Simulation summary

With r2SCAN, we obtain for TiNiBaS3 (space group Cmcm) an avg. Bader vol. (Ba) of 24.3 Å^3, an avg. Bader vol. (Ni) of 11.7 Å^3, an avg. Bader vol. (Ti) of 9.5 Å^3 and an avg. Bader vol. (S) of 23.7 Å^3.
With r2SCAN, we obtain for Y6C4Te (space group Cmcm) a Re εr at 633 nm wavelength of 6.0 and an imaginary dielectric function ε2(633 nm) of 11.
Calculations on Cs8At3Br4 (space group C2/m) with r²SCAN+rVV10 yield an interstitial electron count per f.u. of 0.41.
Calculations on Au3Cu4 (space group Immm) with r2SCAN yield a spectral reflectance R(λ) at 450 nm of 54 %, a spectral reflectance R(λ) at 550 nm of 64 %, a spectral reflectance R(λ) at 633 nm of 69 % and a spectral reflectance R(λ) at 650 nm of 71 %.